{"formula": "SiO2 (amorphous, ordinary density, from bond switching)", "case": "one Kr atom", "xc": "PBE0-D3(BJ) on r2SCAN+rVV10 geometries", "remark": "not checked against measurements; the glass is a bond-switching model", "solution energy at the most stable site (relative to the free gas, negative if bound, median of 5 cells) [eV]": -0.28}